DFT results

formula & symmetry & system & method & result & expt. \\
\hline
alpha-AgGaO$_{2}$ & No. 166 & uniaxial [11$\bar{2}$0] strain of +2% & QSGW & calculated band gap 2.82 eV & unstrained AgGaO2 (α, delafossite, R-3m): band gap = 2.38 eV \\
tetragonal Mg$_{4}$Cu$_{3}$In & No. 123 & - & hybrid DFT (HSE06) & density of states within about 0.2 eV of the Fermi level 0.272 states/eV per atom & - \\
tetragonal SnO$_{2}$ & No. 82 & - & hybrid DFT (HSE06) & calculated smallest direct gap 4.004 eV & SnO2 (P42/mnm): band gap = 3.62 eV (300 K) \\
CaLaZnCu & P3m1 & - & r²SCAN+SOC & volume 26.2 Å³/atom & - \\
tetragonal SnGeO$_{4}$ & No. 109 & - & DFT (r2SCAN) & lattice constant a 6.506 Å; lattice constant c 6.074 Å; density 6.596 g/cm³; mean distance to the nearest neighbour 1.906 Å & - \\
Fr4AgAu3S4 & C2/m & - & DFT (PBEsol) & mean electronic relative permittivity 4.620; long-wavelength refractive index (mean over directions) 2.149 & - \\
LaYGaIn & F-43m & - & DFT (LDA) & density of states within about 0.2 eV of the Fermi level 0.492 states/eV per atom; mean Fermi velocity 4.008 10⁵ m/s & - \\
cubic Lu$_{2}$NiZn & No. 225 & - & DFT (r2SCAN) & formation energy -0.39 eV/atom & - \\